With PBEsol+DMFT, we obtain for tetragonal Pt₄VGe₃ (I4/mmm, tetragonal) a maximum PM-phase persistent d-shell moment of 1.914 Bohr magnetons and a maximum equal-time d-shell moment of 2.472 Bohr magnetons. With r2SCAN+rVV10, we obtain for trigonal ZrSn₂S₄Te₂ (P-3m1, trigonal) ([11-20] axis strained by -2.25%, remaining dimensions unchanged) a density of states N(E) averaged over approximately EF ± 0.2 eV of 0.267 states/eV per atom, an E_strained − E_unstrained of 3.916 meV per atom and a uniaxial stress (+ tensile, − compressive) of -2.248 GPa. Calculations on orthorhombic PbGaMg₄ (Imma, orthorhombic) with DFT-r2SCAN yield a cell volume per atom of 24 A^3/atom. With HSE06+D3, we obtain for monoclinic GeCl₂Br₂ (C2/c, monoclinic) (pressure: 3 GPa) a theoretical direct gap Eg,dir of 4.616 eV. Calculations on triclinic Al₁₁Cr₄ (P-1, triclinic) (uniaxial strain ∥ [100]: +1.2%) with TM yield a net spin moment of 0.3 μ_B/atom. Calculations on AlGa3Sb2As2 (R3m) with DFT (LDA) yield a theoretical band-gap energy of 0.0 eV. With MACE-MPA-0 (machine-learned potential), we obtain for tetragonal CuNb (P4/mmm, tetragonal) (remark: without LO-TO splitting) a highest optical phonon frequency at Γ of 216 cm-1. With MACE-MPA-0 (machine-learned potential), we obtain for trigonal Ni₄Co₃Pt₃ (P3m1, trigonal) (remark: without LO-TO splitting) a highest optical phonon frequency at Γ of 263 cm-1. With DFT-PBEsol, we obtain for monoclinic MgCa₅ (C2/m, monoclinic) a density of states N(E) averaged over approximately EF ± 0.2 eV of 1.143 states/eV per atom, a modulus of rigidity (Hill average) of 8.01 GPa, a VRH Young's modulus of 21.14 GPa, a νH of 0.319, a longitudinal acoustic velocity (polycrystalline average) of 4.250 km s⁻¹ and a shear sound speed (polycrystalline) of 2.192 km s⁻¹. With DFT-HSE06, we obtain for monoclinic Co₃FeSi₂ (C2/m, monoclinic) (pressure: 7.5 GPa) (remark: doubtful) a net spin moment of 1.2 μ_B/atom. With DFT-PBEsol, we obtain for orthorhombic V₂SrO₅ (Pmmn, orthorhombic) a modulus of rigidity (Hill average) of 43.86 GPa, a VRH Young's modulus of 108.3 GPa, a highest spin moment of any atom of 0.680 Bohr magnetons, a νH of 0.234, a longitudinal acoustic velocity (polycrystalline average) of 5.423 km s⁻¹ and a shear sound speed (polycrystalline) of 3.194 km s⁻¹. With HSE06@PBE, we obtain for hexagonal CdNaCO₃F (P-6m2, hexagonal) a theoretical direct gap Eg,dir of 4.016 eV.